Computed values

r²SCAN predicts that thin SiOCH layer, melted and quenched, on top of an fcc-Rh(111) surface (layer of 55 atoms per nm², mean of 2 samples, 100 Å² surface cell) (remark: a learned potential made the layer) has a mean Rh-C bond length between added atoms and the substrate of 1.98 Å, a mean Rh-H bond length between added atoms and the substrate of 1.85 Å and a mean Rh-Si bond length between added atoms and the substrate of 2.53 Å.